According to r2SCAN meta-GGA, Cl2 Fe2 O1 S2 Sr2 (I4/mmm) (-2% axial strain in the [001] direction) has a strain averaged over the two transverse directions of 0.345 %. According to vdW-DF-cx, Ir3P3I5Cl (P31m) (remark: doubtful: the gap is so narrow that the bands may be crossed or inverted) has a calculated energy band gap of 0.03 eV.